Computed values

According to DFT (r2SCAN), InAl₃P₃As (No. 38) has a highest zone-center phonon frequency of the computed cell of 430.1 cm-1. According to PET-OMAD-S (machine-learned potential), the zirconium sulfide ZrS₂ (No. 14) has a highest zone-center phonon frequency of the computed cell of 384.1 cm-1. At the hybrid DFT (HSE06) level, InGaGe₂O₇ (No. 74) shows a highest zone-center phonon frequency of the computed cell of 895.2 cm-1. At the SevenNet-0 (machine-learned potential) level, TaPd intermetallic (No. 123) shows a highest zone-center phonon frequency of the computed cell of 160.3 cm-1.